Simulation summary

Compound; Symmetry; Functional; Largest local spin magnetic moment μ_spin [μB]
ZnCoO₂; Pmmm, no. 47; hybrid DFT (HSE06); 2.641